Simulation summary

* Ag4 Mg1 Ni1 Pd3 [Imm2, #44]: SevenNet-l3i5 (machine-learned potential) polycrystalline shear wave velocity 1.878 km s⁻¹, Debye temperature from elastic wave velocities 248.5 K
* Ca2 Fe2 Ge2 N1 [C2/m, #12]: SevenNet-l3i5 (machine-learned potential) Voigt–Reuss–Hill shear modulus 36.12 GPa, modulus of elasticity (Hill average) 94.07 GPa, Hill-averaged Poisson ratio 0.302, isotropic aggregate V_P 5.053 km s⁻¹, polycrystalline shear wave velocity 2.691 km s⁻¹, Debye temperature from elastic wave velocities 350.2 K
* Nb2 Ru3 Ti1 [P4/mmm, #123], (110) face, 10.7 Å film: r2SCAN+SOC density of states within about 0.2 eV of the Fermi energy 0.802 states/eV per atom
* Ni1 Y3 Zn2 [P2/m, #10]: MACE-MPA-0 (machine-learned potential) Voigt–Reuss–Hill shear modulus 29.79 GPa, modulus of elasticity (Hill average) 77.03 GPa, Hill-averaged Poisson ratio 0.293, isotropic aggregate V_P 4.175 km s⁻¹, polycrystalline shear wave velocity 2.259 km s⁻¹, Debye temperature from elastic wave velocities 269.4 K
* orthorhombic PtSi [Pnma], Rh substituting for Pt, 12.5% Rh: r²SCAN a-axis length 5.563 Å, lattice parameter b 3.578 Å, unit cell dimension c 5.980 Å, average nearest-neighbor distance at the 10-coordinate dopant site 2.640 Å, ΔV_atom/V_atom -1.327 %
* Sr5CaZn4Ga2 [P3m1]: r²SCAN V/N 28.4 Å³/atom
* Mo2 Pd3 [I4/mmm, #139], (001) face, 9.9 Å film: GGA-PBEsol E_vac − E_F 4.36 eV
* MgNi6Ga8 [R-3]: HSE calculated VBM–CBM gap 0.00 eV